{"compound": "hydroxylated wurtzite-phase ZnO(10-10) carrying 3.0 terminal and 3.0 bridging OH with 3.0 co-adsorbed H2O per nm²", "system": "Cl atom (bonded to Zn of the surface; accepting 2 H bonds from O) of reacted SiMe3Cl (split into C3H10OSi (with OH from the slab, with no bond to the surface) and Cl (on Zn)), adsorbed at an areal density of 0.75/nm²", "method": "r2SCAN on r2SCAN+rVV10 geometries", "remark": "other products may be lower", "Bader charge on Cl in the ground state [e]": -0.68, "Bader charge on core-ionised Cl, counting the hole's positive charge [e]": 0.04, "adsorbate Bader electron gain in the core-hole state (overstates charge transfer)": 0.23}